First-principles data

We ran r²SCAN+rVV10 on Rb₂Pu₂ZrSe₆ (space group C2/m) and found that its electrons per atom (filled shells, Se 4p) is 4.7 and its band centre from the valence band top (filled shells, Se 4p) is -2.74 eV.
When heazlewoodite (nickel subsulfide) is calculated with DFT (r2SCAN), the electrons per atom (filled shells, Ni 3d) is 8.8, the band centre from the Fermi level (filled shells, Ni 3d) is -2.17 eV, the electrons per atom (filled shells, S 3p) is 4.6 and the band centre from the Fermi level (filled shells, S 3p) is -5.77 eV.